* diffusion of the Mo self-interstitial along the (114)[1-10] symmetric tilt grain boundary in C11b MoSi2: r²SCAN (remark: not checked against measurements) segregation energy from the same defect in bulk MoSi2 (negative if bound) -5.61 eV